With DFT-r2SCAN, we obtain for intermetallic BaSrZn2 (Pmc21) a magnetic moment of 0.00 μB/atom.